DFT results

GaAsO$_4$ (space group C222$_1$), wavelength: 1064 by at 1064 nm, r²SCAN carried to HSE06's gap by Miller's rule -> effective nonlinear optical coefficient at 1064 nm maximized over phase-matching directions 0.00 pm/V, phase-matched figure of merit d_eff²/n³ at 1064 nm 0.00 pm²/V², powder d$_{eff}$ (λ = 1064 nm) 0.19 pm/V, max. d$_{SHG}$ (all polarizations parallel, λ = 1064 nm) 0.26 pm/V
Sr$_2$(BH$_4$)I$_3$ (space group Pm), wavelength: 1064 by at 1064 nm, r²SCAN carried to HSE06's gap by Miller's rule -> effective nonlinear optical coefficient at 1064 nm maximized over phase-matching directions 1.70 pm/V, phase-matched figure of merit d_eff²/n³ at 1064 nm 0.529 pm²/V², powder d$_{eff}$ (λ = 1064 nm) 1.21 pm/V, max. d$_{SHG}$ (all polarizations parallel, λ = 1064 nm) 1.82 pm/V